Simulation summary

tetragonal Hg3STe2 (I-4m2), (100) surface plane, 6.7 Å film | DFT (r2SCAN) | ionization potential (IP): 5.17 eV
tetragonal SrNb7O9 (P4/mmm), V_O^{×} (site 2 of 4), 34-atom cell, from the pure elements | optB88-vdW (remark: doubtful: it includes the strain energy of another functional's geometry) | defect formation enthalpy ΔHf: 6.33 eV